DFT results

Calculations on an In atom (neighbours O at 2.08, 2.11, 2.20, 2.24, 2.25 and 2.41 Å; nearest metal Zn at 2.99 Å; 4.59 Å from the defect) at an O vacancy (charge +1; the missing O was bonded to 2 Ga and 1 Zn; nearest metals Ga at 1.7 Å, Zn at 1.9 Å, In at 2.8 Å, Ga at 2.8 Å and In at 3.4 Å) in InGaZnO4 in the amorphous state with HSE06 on r2SCAN geometries (remark: a learned potential made the glass; this form is never the stable one in HSE06) yield a Ns↑ − Ns↓ in the atom's PAW sphere of 0.004 electrons, a p contribution to the atom's net spin in its projector augmented-wave (PAW) sphere of 0.002 electrons and a spin-up minus spin-down d occupation in the atom's PAW sphere of 0.001 electrons.